Simulation summary

Calculations on Mg impurity at the Σ7 (213̄0)[0001] symmetric tilt grain boundary in hexagonal close-packed Ru (solute replacing Ru at 1.1 Å from the GB plane, coverage of 1 atom per 0.61 nm²) with r²SCAN (remark: this method missed its lab check) yield a segregation energy relative to a substitutional site in bulk Ru (negative = favorable segregation) of -0.69 eV.